First-principles data

We ran r2SCAN on Ba2Pd3AgIn4(001) (space group P-4m2, tetragonal) (a half layer of Ba termination above In) and found that its workfunction is 2.30 eV.